Relaxed structures from a DFT study of an ordered monolayer of the thiol C10H5F17S (R-SH → RS* + H*, R = 1H,1H,2H,2H-perfluorodecyl, H* on a surface anion) on bare AlN(10-10)

They can include metastable forms, forms that only their symmetry keeps from distorting, and reference structures, such as a clean host or a free molecule. Many lattices were held, and may come from another functional. Learned potentials proposed many of the starting structures, and made any amorphous part.

A slab (16 Al, 10 C, 17 F, 5 H, 16 N and 1 S atoms), relaxed in rev-vdW-DF2 with the first 16 atoms held:
65
Lattice="-5.0804 2.9243 0 -0.3952 -5.8486 0 0 0 42" pbc="T T F"
N -4.994 -0.531 1
N -2.256 0.931 1
Al -4.17 -2.074 1.201
Al -1.432 -0.612 1.201
Al -1.557 -3.671 1.763
N -2.452 -1.996 1.84
Al -3.9 0.716 1.763
N -4.794 2.39 1.84
N -1.293 -4.165 3.64
N -3.636 0.221 3.64
Al -0.405 -5.829 3.68
Al -2.747 -1.443 3.68
Al -2.936 -4.384 4.512
Al -0.198 -2.921 4.512
N -3.832 -2.706 4.535
N -1.094 -1.244 4.535
Al -4.111 -2.178 6.342
N -5.017 -0.508 6.33
N -2.258 0.953 6.335
Al -1.373 -0.73 6.353
N -2.466 -1.999 7.234
Al -3.922 0.754 7.192
Al -1.564 -3.659 7.266
N -4.808 2.443 7.256
N -3.643 0.183 8.941
Al -2.702 -1.461 9.037
Al -0.046 0.001 9.092
N -1.29 -4.15 9.173
N -3.806 -2.756 9.924
Al -0.188 -2.763 9.903
N -1.124 -1.212 9.914
Al -2.603 1.37 9.934
H -3.943 -2.417 10.889
S -3.739 0.301 11.836
H -4.705 2.451 12.425
H -1.481 -1.96 12.903
C -4.465 1.532 12.982
C -0.655 -1.945 13.635
H -3.698 1.75 13.74
H -0.489 -2.968 14.01
F -1.325 0.219 14.396
F -3.411 -1.43 14.738
C -1.064 -1.078 14.812
C -2.329 -1.608 15.568
F -5.105 1.924 15.718
F -2.17 -2.952 15.764
F -2.727 0.413 16.75
F -5.003 -1.137 16.863
C -2.628 -0.933 16.954
C -3.937 -1.437 17.664
F -3.853 -2.79 17.809
F -1.575 -1.182 17.787
F -4.279 0.55 18.937
F -1.491 -3.941 19.005
C -4.191 -0.803 19.082
C -0.416 -4.239 19.794
F -5.42 -2.67 19.939
F -3.128 -1.094 19.888
F -0.79 -2.267 21.096
F -3.062 -3.936 21.188
C -0.669 -3.62 21.212
C -1.956 -4.143 21.937
F -4.691 -0.979 22.027
F -1.46 0.388 22.214
F -2.09 -3.464 23.099

A slab (16 Al, 10 C, 17 F, 5 H, 16 N and 1 S atoms), relaxed in rev-vdW-DF2 with the first 16 atoms held:
65
Lattice="5.4756 2.9243 0 -2.3426 4.3864 0 0 0 42" pbc="T T F"
N 0.482 2.393 1
N 3.22 3.856 1
Al 1.306 0.851 1.201
Al 4.044 2.313 1.201
Al -1.162 2.178 1.763
Al 1.576 3.64 1.763
N -2.057 3.853 1.84
N 0.681 5.315 1.84
N -0.898 1.683 3.64
N 1.839 3.146 3.64
Al -0.01 0.019 3.68
Al 2.728 1.481 3.68
Al 0.197 2.927 4.512
Al 2.935 4.389 4.512
N -0.699 4.605 4.535
N 2.039 6.067 4.535
Al 4.109 2.21 6.345
N 0.449 2.403 6.334
N 3.227 3.892 6.331
Al 1.357 0.731 6.35
Al 1.562 3.664 7.172
N 0.679 5.337 7.21
Al -1.176 2.205 7.285
N 3.392 6.805 7.279
N 1.854 3.122 8.927
Al 2.687 1.436 9.016
Al 0.058 0.035 9.114
N 4.573 4.608 9.184
Al 0.248 3.041 9.92
Al 2.847 4.356 9.902
N -0.667 4.605 9.917
N 2.035 6.055 9.909
H 1.828 6.33 10.881
S 1.863 3.292 11.838
H 0.637 5.307 12.326
C 1.254 4.63 12.931
H 3.312 5.402 13.046
C 2.382 5.392 13.641
H 0.582 4.162 13.666
H 2.08 6.438 13.808
F 2.897 3.427 14.892
F -0.454 2.121 15.023
C 2.669 4.789 15.002
F -1.686 3.856 15.647
C 3.9 5.417 15.728
F 1.563 4.939 15.811
C 4.061 5.007 17.235
F 0.979 1.987 17.264
F 3.975 3.647 17.312
F -0.009 3.911 17.775
C -0.08 2.557 17.912
F 3.027 5.562 17.932
C 0.023 2.212 19.445
F 2.35 1.679 19.525
F -0.237 0.882 19.616
F 1.776 3.809 19.771
C 1.43 2.523 20.075
F -0.922 2.937 20.112
C 1.498 2.356 21.631
F 1.499 6.161 21.739
F 1.121 1.085 21.957
F 3.307 3.883 22.054
F 0.643 3.237 22.226
C 2.913 2.606 22.256
F 2.831 2.386 23.588

A slab (16 Al, 10 C, 17 F, 5 H, 16 N and 1 S atoms), relaxed in rev-vdW-DF2 with the first 16 atoms held:
65
Lattice="5.4756 2.9243 0 -2.3426 4.3864 0 0 0 42" pbc="T T F"
N 0.482 2.393 1
N 3.22 3.856 1
Al 1.306 0.851 1.201
Al 4.044 2.313 1.201
Al -1.162 2.178 1.763
Al 1.576 3.64 1.763
N -2.057 3.853 1.84
N 0.681 5.315 1.84
N -0.898 1.683 3.64
N 1.839 3.146 3.64
Al -0.01 0.019 3.68
Al 2.728 1.481 3.68
Al 0.197 2.927 4.512
Al 2.935 4.389 4.512
N -0.699 4.605 4.535
N 2.039 6.067 4.535
Al 4.103 2.203 6.345
N 0.468 2.417 6.341
N 3.209 3.877 6.329
Al 1.366 0.736 6.351
Al 1.57 3.67 7.222
Al 4.288 5.126 7.228
N 0.675 5.344 7.241
N 3.396 6.801 7.244
N 1.857 3.136 9.046
Al 0.032 0.024 9.075
N 4.567 4.594 9.058
Al 0.362 5.829 9.07
Al 0.145 3.032 9.728
N -0.694 4.595 9.906
N 2.052 6.045 9.885
Al 2.926 4.377 9.983
H 1.87 6.368 10.856
H -1.591 3.187 12.113
S 3.13 3.768 12.138
H -0.267 2.043 12.522
C 4.143 5.207 12.689
F -1.061 4.876 13.965
C 3.912 5.477 14.178
F 0.622 3.481 14.351
H 2.853 5.721 14.365
C -0.706 3.716 14.641
H 4.168 4.588 14.776
F 2.517 1.778 16.043
C -0.832 4.007 16.17
F -2.095 4.498 16.387
F 1.465 4.452 16.623
F -0.717 2.817 16.836
C 0.224 5.006 16.767
F 3.406 3.103 18.206
C 0.022 5.345 18.292
F 1.142 1.54 18.449
F 2.34 5.748 18.729
C 3.452 1.926 18.895
F 0.05 4.174 18.992
C 3.27 2.24 20.427
F 4.29 4.408 20.35
F 2.037 2.794 20.621
F 3.244 7.066 20.867
C 4.343 3.222 21.019
F 0.998 5.457 21.126
C 4.175 3.548 22.541
F 2.987 4.138 22.788
F -0.313 1.479 22.897
F 4.277 2.435 23.298

A slab (40 Al, 20 C, 34 F, 10 H, 40 N and 2 S atoms), relaxed in rev-vdW-DF2 with the first 40 atoms held:
146
Lattice="-13.2937 -1.4621 0 -0.3952 -5.8486 0 0 0 42" pbc="T T F"
N -5.389 -6.379 1
N -13.207 -4.917 1
N -2.651 -4.917 1
N -10.469 -3.455 1
N -7.731 -1.993 1
Al -12.383 -6.46 1.201
Al -9.645 -4.998 1.201
Al -6.907 -3.536 1.201
Al -4.17 -2.074 1.201
Al -1.432 -0.612 1.201
N -10.665 -6.383 1.84
Al -4.295 -5.133 1.763
N -7.927 -4.92 1.84
Al -12.113 -3.671 1.763
Al -1.557 -3.671 1.763
N -5.19 -3.458 1.84
Al -9.376 -2.209 1.763
N -13.008 -1.996 1.84
N -2.452 -1.996 1.84
Al -6.638 -0.747 1.763
N -4.031 -5.627 3.64
N -11.849 -4.165 3.64
N -1.293 -4.165 3.64
N -9.112 -2.703 3.64
N -6.374 -1.241 3.64
Al -10.961 -5.829 3.68
Al -0.405 -5.829 3.68
Al -8.223 -4.367 3.68
Al -5.485 -2.905 3.68
Al -2.747 -1.443 3.68
N -12.045 -7.092 4.535
Al -5.674 -5.846 4.512
N -9.308 -5.63 4.535
Al -2.936 -4.384 4.512
N -6.57 -4.168 4.535
Al -10.754 -2.921 4.512
Al -0.198 -2.921 4.512
N -3.832 -2.706 4.535
Al -8.017 -1.459 4.512
N -1.094 -1.244 4.535
N -5.402 -6.346 6.345
Al -9.6 -5.103 6.347
N -13.205 -4.894 6.32
N -2.664 -4.898 6.318
Al -6.845 -3.657 6.349
Al -4.113 -2.178 6.341
N -7.748 -1.982 6.334
Al -12.322 -6.58 6.355
N -10.486 -3.426 6.354
Al -1.362 -0.724 6.35
Al -7.062 -6.574 7.207
Al -4.285 -5.101 7.23
N -7.954 -4.901 7.237
Al -1.565 -3.638 7.186
N -5.19 -3.433 7.243
Al -9.391 -2.175 7.249
N -13.014 -1.982 7.23
N -2.484 -1.963 7.233
N -10.674 -6.345 7.259
Al -12.141 -3.652 7.258
N -1.273 -4.182 8.929
N -6.367 -1.259 9.018
Al -11.009 -5.87 9.094
N -3.998 -5.619 9.118
Al -8.203 -4.373 9.053
N -11.867 -4.185 9.133
Al -5.503 -2.939 9.059
N -9.107 -2.714 9.088
Al -13.287 -1.478 9.088
Al -2.679 -1.439 9.063
Al -5.749 -5.732 9.698
Al -10.825 -2.807 9.816
N -12.06 -7.091 9.934
N -9.289 -5.672 9.885
Al -2.819 -4.361 9.926
N -6.578 -4.173 9.881
Al -0.316 -2.895 9.911
N -3.82 -2.73 9.898
N -1.091 -1.246 9.902
Al -7.98 -1.491 9.984
H -9.444 -5.422 10.872
H -3.961 -2.462 10.885
F -10.233 -3.57 11.745
H -7.494 -3.901 11.912
S -1.626 -3.759 11.915
H -0.143 -0.06 11.981
S -7.483 -1.502 12.207
H -2.684 -0.322 12.347
C -1.116 -5.327 12.711
C -7.561 -3.242 12.789
F -12.47 -3.456 13.162
C -10.126 -3.222 13.174
F -10.39 -1.899 13.228
C -1.933 -0.295 13.156
H -1.643 -1.344 13.326
H -6.657 -3.429 13.389
F -11.275 -5.297 13.451
H -0.465 -5.076 13.563
C -8.761 -3.599 13.678
F -5.27 -5.731 13.787
H -8.75 -4.692 13.844
C -11.362 -3.974 13.771
C -2.986 -5.652 14.429
F -3.182 -4.29 14.44
F -3.894 -1.792 14.357
H -8.673 -3.113 14.665
C -3.985 -0.463 14.664
F -0.601 -2.66 15.192
C -11.51 -3.852 15.325
F -6.316 -1.844 15.449
F -2.181 -5.932 15.523
F -11.456 -2.527 15.652
F -7.244 -5.555 15.756
F -12.692 -5.841 15.899
C -12.817 -4.481 15.941
F -10.435 -4.484 15.89
C -4.963 -6.187 16.108
C -6.082 -0.742 16.221
F -4.833 -4.896 16.535
F -8.67 -1.698 16.804
F -3.852 -1.156 16.936
F -1.991 -3.485 17.306
C -13.072 -4.04 17.426
F -0.108 -1.256 17.431
C -6.533 -1.073 17.688
F -8.92 -5.629 17.911
C -8.09 -1.071 17.876
F -6.062 -2.311 18.021
F -11.914 -4.217 18.129
C -0.927 -3.366 18.149
F -6.394 -5.994 18.534
F -0.469 -4.613 18.462
F -10.852 -1.493 18.544
F -8.519 -3.141 18.979
C -8.565 -1.794 19.182
F -2.172 -1.589 19.158
C -1.417 -2.679 19.47
C -10.022 -1.423 19.611
F -3.276 -4.188 19.666
F -10.469 -6.026 20.128
F -0.334 -2.274 20.2
F -7.73 -1.47 20.213
C -2.287 -3.608 20.384
F -10.444 -2.298 20.55
F -1.535 -4.572 20.956
F -2.841 -2.858 21.362

A slab (40 Al, 20 C, 34 F, 10 H, 40 N and 2 S atoms), relaxed in rev-vdW-DF2 with the first 40 atoms held:
146
Lattice="-1.9475 10.235 0 -7.8182 1.4622 0 0 0 42" pbc="T T F"
N -2.256 0.931 1
N -7.336 3.856 1
N -4.598 5.318 1
N -1.861 6.78 1
N -6.941 9.704 1
Al -6.512 2.313 1.201
Al -3.774 3.775 1.201
Al -1.037 5.237 1.201
Al -6.117 8.161 1.201
Al -3.379 9.623 1.201
Al -1.162 2.178 1.763
N -4.794 2.39 1.84
N -2.057 3.852 1.84
Al -6.243 5.102 1.763
Al -3.505 6.564 1.763
N -7.137 6.777 1.84
N -4.399 8.239 1.84
Al -8.585 9.489 1.763
Al -5.847 10.951 1.763
N -9.48 11.163 1.84
N -0.898 1.683 3.64
N -5.979 4.608 3.64
N -3.241 6.07 3.64
N -8.321 8.994 3.64
N -5.583 10.456 3.64
Al -0.01 0.019 3.68
Al -5.09 2.944 3.68
Al -2.352 4.406 3.68
Al -7.433 7.33 3.68
Al -4.695 8.792 3.68
Al -2.541 1.465 4.512
N -6.175 1.681 4.535
N -3.437 3.143 4.535
Al -7.621 4.389 4.512
Al -4.884 5.851 4.512
N -8.517 6.067 4.535
Al -2.146 7.314 4.512
N -5.78 7.529 4.535
N -3.042 8.991 4.535
Al -7.226 10.238 4.512
N -2.258 0.96 6.32
Al -6.463 2.203 6.345
N -7.369 3.873 6.342
Al -0.977 5.127 6.349
N -4.612 5.344 6.342
N -1.856 6.811 6.342
Al -6.054 8.046 6.347
Al -3.315 9.516 6.342
N -6.961 9.718 6.318
Al -3.715 3.663 6.352
Al -3.918 0.745 7.179
N -4.826 2.414 7.231
Al -6.275 5.127 7.217
Al -3.495 6.591 7.225
N -4.39 8.257 7.223
Al -1.196 2.202 7.262
N -2.068 3.888 7.25
N -7.161 6.808 7.251
Al -8.578 9.509 7.265
N -9.492 11.185 7.269
N -5.574 10.43 8.925
N -6 4.588 9.033
Al -4.721 8.756 9.029
Al -0.019 0.021 9.058
N -0.936 1.663 9.106
Al -5.043 2.954 9.059
Al -2.381 4.363 9.085
N -3.205 6.08 9.066
Al -7.388 7.341 9.087
N -8.285 9.02 9.113
Al -4.936 5.943 9.706
Al -2.68 1.506 9.899
N -6.165 1.658 9.925
N -3.45 3.146 9.904
N -8.505 6.047 9.9
N -5.756 7.517 9.894
N -3.048 8.975 9.914
Al -7.127 10.271 9.949
Al -7.638 4.386 9.953
Al -2.117 7.321 10.001
H -6.319 2.023 10.88
H -8.675 6.353 10.878
H -3.234 9.262 10.888
F -7.308 3.911 11.552
S -5.64 10.56 11.825
H -4.108 6.849 12.15
S -1.642 6.862 12.16
H -4.071 2.661 12.305
C -4.177 1.738 12.898
C -3.319 6.691 12.908
H -3.412 5.664 13.293
C -5.536 1.641 13.52
H -3.427 8.738 13.622
F -0.743 1.193 13.671
H -3.41 1.753 13.685
H -7.948 10.901 13.7
F -5.578 3.963 13.764
F -5.867 7.551 13.767
C -6.168 2.747 13.92
C -3.501 7.716 14.027
C -7.528 2.792 14.587
F -7.675 5.19 14.609
C -4.853 7.565 14.704
H -2.717 7.599 14.793
F -5.097 9.895 14.986
F -2.281 3.067 15.059
F -7.63 1.706 15.432
C -7.797 4.098 15.417
F -4.92 6.37 15.394
F -7.513 8.57 15.595
C -5.135 8.726 15.706
C -1.413 2.733 16.068
F -6.837 4.149 16.388
C -6.486 8.677 16.494
F -1.787 1.529 16.585
F -4.112 8.746 16.616
F -6.837 11.031 16.553
F -1.273 5.029 16.671
F -3.957 3.826 16.885
C -1.564 3.804 17.204
F -6.466 7.57 17.29
F -9.151 9.816 17.344
C -6.768 9.946 17.382
C -2.999 3.857 17.856
F -3.307 6.225 17.917
F -0.677 3.526 18.201
C -8.098 9.883 18.213
F -5.735 10.117 18.259
F -6.069 2.036 18.513
F -3.143 2.754 18.65
C -3.24 5.134 18.732
F -2.75 10.277 18.681
F -5.632 4.931 18.799
F -8.083 8.759 18.983
C -8.321 11.114 19.168
C -4.551 5.122 19.584
F -2.195 5.285 19.599
C -1.979 9.776 19.686
F -2.452 8.543 20.037
F -4.669 6.321 20.199
F -7.485 10.986 20.241
F -4.513 4.157 20.53
F -7.46 3.149 20.688
C -0.211 0.482 20.922
F -1.533 0.663 21.14
F -7.48 1.404 22.03

A slab (40 Al, 20 C, 34 F, 10 H, 40 N and 2 S atoms), relaxed in rev-vdW-DF2 with the first 40 atoms held:
146
Lattice="-1.9475 10.235 0 -7.8182 1.4622 0 0 0 42" pbc="T T F"
N -2.256 0.931 1
N -7.336 3.856 1
N -4.598 5.318 1
N -1.861 6.78 1
N -6.941 9.704 1
Al -6.512 2.313 1.201
Al -3.774 3.775 1.201
Al -1.037 5.237 1.201
Al -6.117 8.161 1.201
Al -3.379 9.623 1.201
Al -1.162 2.178 1.763
N -4.794 2.39 1.84
N -2.057 3.852 1.84
Al -6.243 5.102 1.763
Al -3.505 6.564 1.763
N -7.137 6.777 1.84
N -4.399 8.239 1.84
Al -8.585 9.489 1.763
Al -5.847 10.951 1.763
N -9.48 11.163 1.84
N -0.898 1.683 3.64
N -5.979 4.608 3.64
N -3.241 6.07 3.64
N -8.321 8.994 3.64
N -5.583 10.456 3.64
Al -0.01 0.019 3.68
Al -5.09 2.944 3.68
Al -2.352 4.406 3.68
Al -7.433 7.33 3.68
Al -4.695 8.792 3.68
Al -2.541 1.465 4.512
N -6.175 1.681 4.535
N -3.437 3.143 4.535
Al -7.621 4.389 4.512
Al -4.884 5.851 4.512
N -8.517 6.067 4.535
Al -2.146 7.314 4.512
N -5.78 7.529 4.535
N -3.042 8.991 4.535
Al -7.226 10.238 4.512
N -2.264 0.953 6.324
Al -3.71 3.664 6.344
N -4.612 5.34 6.32
Al -8.784 6.591 6.349
N -1.85 6.809 6.328
Al -3.326 9.51 6.341
N -6.971 9.721 6.336
Al -6.457 2.195 6.356
N -7.351 3.879 6.364
Al -6.064 8.05 6.355
Al -3.927 0.754 7.194
Al -1.19 2.187 7.244
N -4.812 2.43 7.215
N -2.044 3.869 7.226
Al -6.241 5.142 7.242
Al -3.507 6.594 7.179
N -4.404 8.259 7.228
N -7.163 6.812 7.282
Al -8.595 9.506 7.282
N -9.516 11.176 7.254
N -3.186 6.05 8.936
Al -2.369 4.351 9.03
Al -4.747 8.755 9.041
N -5.585 10.43 8.951
Al -7.792 1.476 9.068
N -0.943 1.653 9.14
Al -5.071 2.934 9.071
N -5.934 4.64 9.081
Al -7.355 7.337 9.135
N -8.318 8.991 9.187
Al -7.584 4.359 9.824
Al -2.712 1.526 9.889
N -6.192 1.714 9.862
N -3.442 3.168 9.869
Al -4.806 5.96 9.88
Al -2.214 7.29 9.92
N -5.735 7.511 9.94
N -3.05 8.976 9.923
Al -7.206 10.389 9.917
N -8.482 5.997 9.951
H -8.706 6.264 10.923
H -3.263 9.267 10.889
H -4.424 2.885 11.807
F -6.763 4.048 11.806
S -3.072 6.148 11.821
S -5.852 10.791 11.913
H -6.627 1.541 12.157
C -4.591 2.128 12.592
H -5.41 8.142 12.78
C -6.072 2.035 12.974
H -2.999 8.266 13.035
F -0.92 3.157 13.129
C -6.674 3.405 13.13
F -0.993 0.942 13.16
C -3.448 7.278 13.221
H -5.458 6.443 13.287
H -3.986 2.396 13.465
C -4.957 7.405 13.462
C -8.149 3.499 13.655
F -5.878 4.259 13.83
H -6.23 1.484 13.919
H -2.949 6.844 14.098
F -7.498 7.152 14.633
F -7.035 9.32 14.616
C -5.223 7.797 14.899
F -2.773 1.362 15.075
C -0.521 2.091 15.219
F -2.405 3.561 15.182
C -6.717 8.123 15.208
F -4.468 8.898 15.252
C -2.012 2.335 15.652
F -7.911 2.362 15.74
F -7.579 4.558 15.727
F -4.851 6.768 15.757
F -1.566 6.965 16.13
F -4.634 2.42 16.6
C -7.081 8.218 16.73
F -8.324 10.26 16.802
C -8.459 8.916 17.01
C -2.301 2.319 17.193
F -7.132 6.958 17.257
F -6.106 8.927 17.369
C -3.74 2.881 17.53
F -3.706 4.242 17.459
F -2.2 1.035 17.64
F -1.381 3.086 17.842
F -3.126 8.465 17.847
F -6.487 3.245 18.484
F -1.715 5.97 18.537
C -8.997 8.686 18.468
F -4.595 1.148 18.92
C -4.261 2.467 18.945
C -2.279 8.258 18.896
F -9.489 10.903 19.205
F -7.956 8.773 19.346
C -5.521 3.259 19.432
F -5.213 4.537 19.72
F -4.077 6.92 19.696
F -3.266 2.661 19.862
F -4.547 9.712 20.026
C -3.125 7.79 20.13
F -5.996 2.669 20.551
C -3.852 8.943 20.893
F -2.314 7.154 21.027
F -2.973 9.716 21.564
F -4.715 8.402 21.782

A slab (24 Al, 10 C, 17 F, 5 H, 24 N and 1 S atoms), relaxed in rev-vdW-DF2 with the first 24 atoms held:
81
Lattice="8.2133 4.3864 0 -2.3426 4.3864 0 0 0 42" pbc="T T F"
N 0.482 2.393 1
N 3.22 3.856 1
N 5.958 5.318 1
Al 1.306 0.851 1.201
Al 4.044 2.313 1.201
Al 6.782 3.775 1.201
Al -1.162 2.178 1.763
Al 1.576 3.64 1.763
N -2.057 3.853 1.84
Al 4.313 5.102 1.763
N 0.681 5.315 1.84
N 3.419 6.777 1.84
N -0.898 1.683 3.64
N 1.839 3.146 3.64
N 4.577 4.608 3.64
Al -0.01 0.019 3.68
Al 2.728 1.481 3.68
Al 5.466 2.944 3.68
Al 0.197 2.927 4.512
Al 2.935 4.389 4.512
N -0.699 4.605 4.535
Al 5.672 5.851 4.512
N 2.039 6.067 4.535
N 4.776 7.529 4.535
Al 4.103 2.205 6.341
N 0.471 2.416 6.338
N 3.211 3.88 6.324
N 5.944 5.339 6.338
Al 1.363 0.733 6.356
Al 6.848 3.662 6.355
Al 1.571 3.673 7.21
Al 4.292 5.129 7.225
N 0.678 5.345 7.238
Al 7.034 6.592 7.229
N 3.394 6.799 7.235
N -2.071 3.881 7.253
N 1.864 3.141 9.03
N 4.57 4.596 9.044
Al 2.694 1.441 9.06
N -0.886 1.663 9.076
Al 5.521 2.958 9.053
Al 5.877 8.751 9.143
Al 0.161 3.035 9.737
Al 5.618 5.931 9.796
Al 2.928 4.396 9.94
N -0.68 4.595 9.917
N 2.047 6.06 9.884
N 4.773 7.504 9.911
H 1.885 6.361 10.859
F 5.912 5.36 11.759
H 3.924 6.89 12.035
S 3.114 3.718 12.1
F -0.488 2.377 12.696
F 6.044 8.218 12.735
C 5.497 5.929 13.045
C 4.057 6.334 12.983
H 2.049 5.65 13.126
C 3.051 5.199 13.186
C 6.534 7.085 13.302
H 3.894 7.066 13.791
F 5.734 4.915 13.923
H 3.167 4.792 14.2
F -0.652 5.22 14.308
F 0.896 3.641 14.55
C -1.365 2.989 14.816
C -0.293 4.12 15.025
F -0.889 1.857 15.405
F 5.679 7.735 15.436
F 3.445 2.13 15.774
F 2.33 4.788 16.441
C -0.055 4.558 16.517
C 1.191 5.505 16.688
F 1.183 0.829 16.973
F 5.326 3.345 17.31
F 0.139 3.446 17.282
C 1.349 6.147 18.106
F 2.708 2.682 18.295
C 2.724 6.871 18.324
F 3.735 5.981 18.411
F 1.238 5.181 19.063
F 5.004 3.182 19.479

A slab (24 Al, 10 C, 17 F, 5 H, 24 N and 1 S atoms), relaxed in rev-vdW-DF2 with the first 24 atoms held:
81
Lattice="-7.8182 1.4622 0 -0.3952 -5.8486 0 0 0 42" pbc="T T F"
N -2.651 -4.917 1
N -7.731 -1.993 1
N -4.993 -0.531 1
Al -6.907 -3.536 1.201
Al -4.17 -2.074 1.201
Al -1.432 -0.612 1.201
Al -1.557 -3.671 1.763
N -5.19 -3.458 1.84
N -2.452 -1.996 1.84
Al -6.638 -0.746 1.763
Al -3.9 0.716 1.763
N -7.532 0.928 1.84
N -1.293 -4.165 3.64
N -6.374 -1.241 3.64
N -3.636 0.221 3.64
Al -0.405 -5.829 3.68
Al -5.485 -2.905 3.68
Al -2.747 -1.443 3.68
Al -2.936 -4.384 4.512
N -6.57 -4.168 4.535
Al -0.198 -2.921 4.512
N -3.832 -2.706 4.535
N -1.094 -1.244 4.535
Al -5.279 0.003 4.512
N -2.654 -4.906 6.323
Al -4.109 -2.174 6.335
N -5.017 -0.504 6.326
Al -6.851 -3.643 6.355
N -7.742 -1.962 6.364
Al -1.368 -0.738 6.352
Al -4.309 -5.102 7.188
N -5.188 -3.416 7.223
N -2.469 -2.002 7.229
N -7.558 0.971 7.247
Al -1.575 -3.672 7.253
Al -6.651 -0.691 7.255
Al -5.519 -2.921 9.026
Al -2.686 -1.462 9.035
N -3.624 0.178 8.951
N -1.327 -4.181 9.138
N -6.345 -1.224 9.113
Al -0.003 -0.011 9.127
N -6.56 -4.151 9.845
Al -0.246 -2.825 9.838
Al -3.018 -4.455 9.915
N -3.817 -2.745 9.905
N -1.105 -1.252 9.917
Al -5.261 0.14 9.875
H -3.955 -2.398 10.865
H -5.912 -3.349 11.471
F -7.626 -1.796 11.891
S -3.936 0.281 11.899
F -0.362 -5.349 12.554
C -5.872 -3.252 12.582
C -7.306 -2.888 12.837
H -5.226 -2.415 12.891
C -5.383 -4.607 13.108
F -1.864 -2.749 13.323
H -5.835 0.575 13.321
H -4.795 -4.506 14.03
C -7.679 -2.293 14.221
C -1.376 -3.375 14.437
F -6.894 -1.189 14.433
F -2.073 -4.532 14.618
F -3.719 -1.579 14.921
F -7.341 -3.24 15.153
F -1.039 -1.218 15.359
C -1.614 -2.416 15.658
C -3.124 -2.162 16.007
F -3.735 -3.358 16.249
F -5.048 0.207 16.399
F -1.002 -2.946 16.762
F -5.699 -1.761 17.203
F -2.527 -0.17 17.222
C -3.361 -1.248 17.266
C -4.833 -0.72 17.378
F -3.073 -1.979 18.383
F -6.425 0.503 18.633
C -5.19 -0.038 18.739
F -4.702 -4.903 19.026
F -5.196 -0.934 19.747
